DFT results

HgC2Se2 [Pc] by PBEsol+D3(BJ) (remark: doubtful: it includes the strain energy of another functional's geometry) → formation energy 0.70 eV per atom
Y2O3 [P21/m] by SevenNet-0 (machine-learned potential) → formation energy -3.51 eV per atom [experiment: Y2O3 (Ia-3): formation enthalpy -1905.3 kJ/mol (298 K)]
Ta2Mo2SSe7 [P3m1] by r2SCAN+rVV10 (remark: doubtful: it includes the strain energy of another functional's geometry) → formation energy -0.87 eV per atom
Sc3Ga2Al3N8 [Cm] by SCAN (remark: doubtful: it includes the strain energy of another functional's geometry) → formation energy -1.36 eV per atom